Calculated properties

## Ir(hfac)(CO)2 adsorbed on Ir(111) precovered with 5.6 NH per nm², 1.61 nm² cell, hfac: hexafluoroacetylacetonate
optB88-vdW//rev-vdW-DF2 results
remark: the same calculation in rev-vdW-DF2 missed its lab check on clean surfaces; the layer rearranges into a lower form than its reference; the layer has a lower arrangement that the search missed; the search may have missed a lower arrangement of the layer
adsorption energy (negative if bound): -2.84 eV